Computed values

NbNF [Cmmm] by PET-MAD-S 1.6 (machine-learned potential) => cell volume per atom 12.6 Å^3/atom